{"compound": "α-cristobalite SiO2(101) with 4.9 single silanols per nm²", "system": "N atom (in C16H41N4Nb; bonded to C and Nb) of reacted Nb(NtBu)(NEt2)3 (turned into C16H41N4Nb (with H2 from the slab, on O)), coverage 0.61 per nm²", "method": "HSE06 ΔSCF on r²SCAN+rVV10 geometries", "remark": "not checked against measurements; other products may be lower", "core-level N 1s binding-energy shift (relative to N bonded to C and Nb in gaseous Nb(NtBu)(NEt2)3) [eV]": 1.48}
{"compound": "the reaction Al(hfac)Cl2* → AlCl2* + hfac* on Al-terminated θ-CuAl2(001)", "system": "hfac: hexafluoroacetylacetonate", "method": "RPBE//rev-vdW-DF2", "remark": "DFT didn't follow the whole path", "E_a from the adsorbed reactant [eV]": 0.69, "E_TS − E(gas-phase reactant) [eV]": -0.08}
{"compound": "F on O's site in amorphous In-Ga-Zn oxide (In:Ga:Zn = 1:1:2)", "system": "at an O site originally bonded to Ga at 1.84 Å, Ga at 1.88 Å, Zn at 1.97 Å", "method": "HSE06 (relaxed in HSE06)", "remark": "a learned potential made the glass; not checked against measurements; one site in one model; includes a lasting rearrangement of the glass", "(+1/-1) transition level below the conduction band [eV]": -0.80}
{"compound": "gas-phase reaction [TiI4]2 → 2 TiI4", "method": "r²SCAN-D4//PBE0-D3(BJ)", "remark": "not checked against measurements; the dimer is a loose pair", "enthalpy change of dissociation at 298 K [kJ mol⁻¹]": 11.9}